hybrid DFT (HSE06) gives interstitial C in monoclinic HfO2 (P21/c) (net spin 0 μB at charge 0 and 1 μB at charge -1, in a metastable form at charge -1) (remark: one charge is never the lowest (negative U); the host also self-traps holes; such barriers missed their lab check, and real ones can be far lower) a classical hole capture barrier at charge -1 from the configuration coordinate diagram of 1.21 eV.
TASK on r2SCAN+rVV10 geometries gives a T-phase (P4mm) PbTiO3 (001) layer between two grounded Pt (001) contacts (13 cation planes thick, ending in PbO, fcc Pt strained to fit the film, abrupt single-domain model) (remark: the same calculation in r2SCAN+rVV10 missed its lab check; includes any change in the interface's bonding) an n-type Schottky barrier for P away from the electrode relative to P toward it of 0.44 eV.
rev-vdW-DF2 gives an ordered monolayer of the thiol C10H5F17S (R-SH → RS* + ½ H2, R = 1H,1H,2H,2H-perfluorodecyl) on bare Cu(111) substrate (areal density 3.04 nm⁻², 1-molecule supercell) (remark: without the metal adatoms that real thiolates bind) a N_gauche in the tails of 0 per cell, a mean number of adsorbate–substrate bonds of 2 per molecule and a bond length ⟨r(S_mol–Cu_surf)⟩ of 2.29 Å.
ωB97X-D3(BJ) gives gaseous GeH2(NMe3) (name: dihydrido(trimethylamine)germanium) a Ge Hirshfeld charge of -0.05 e, a Hirshfeld charge of each terminal hydrogen attached directly to the central germanium of -0.13 e and a Hirshfeld charge on the trimethylamine ligand of 0.30 e.